DFT-PBEsol gives TaNbN2 in Cm a volume of 13 Å³ per atom.